ωB97X-D3(BJ) predicts that gaseous ZnH(SH)⁻ (doublet, anion of: hydrido(sulfanyl)zinc) has a Zn-H distance (center to ligand) of 1.632 Å, a Zn-S distance of 2.325 Å and a H-Zn-S angle of 120 degrees. PBE0-D3(BJ) gives gaseous [ZnH(NEt2)]2 a Zn-H distance (centre to ligand) of 1.541 Å, a shortest Zn-N distance (centre to ligand) of 2.034 Å, a longest Zn-N distance (centre to ligand) of 2.038 Å, an intrinsic atomic orbital charge on the central Zn of 1.20 e, a Bader charge on the central Zn of 0.92 e and a distance between the two central atoms of 2.839 Å.